DFT results

Ru(acac)3 adsorbed on Ru/Si-terminated CsCl-type RuSi(110), acac: acetylacetonate by rev-vdW-DF2 → Ru-C bond length of the adsorbed species 2.14 angstrom
free-standing (001) slab of monoclinic (P21/c) ZrO2 with 4 cation layers, with 2 adsorbed H2O per face in a 27 Å² surface unit cell by HSE06 on r2SCAN+rVV10 geometries (remark: not checked against measurements; sensitive to the arrangement of H) → magnitude of the vacuum-level offset between the two faces 0.00 eV, ionisation energy minus that of the adsorbate-free film (taken from the bulk valence band edge, mean of both sides) -1.26 eV
IGZO (P2/m, monoclinic), point defect N_O, cation-ordered structure, O site coordinated by 3 In + 1 Zn (mean distance 2.12 Å), total magnetic moment 0 μB for q = +5 and 1 μB for q = +4 by DFT (r2SCAN) (remark: it has rearranged away from the named sites; a lower electronic state was found; an unsure charge correction; one charge would lose its carrier to a band; such values missed their lab check) → emission FWHM at 0 K for electron capture in charge state +5 0.53 eV
SiCl4 on GaN(0001) where each top Ga atom carries either OH (three in four) or H2O (one in four), 0.95 intact molecules per nm² by RPBE-D3//r2SCAN+rVV10 (remark: not checked against measurements; partly dissociated, with a bond stretched by over 18%; the slab has an unscreened polarization field; the surface is metastable, as it has a lower form; at best metastable, as a reacted form is lower in r2SCAN+rVV10; a bond of the surface opens) → energy of adsorption, negative when adsorption is favorable -0.23 eV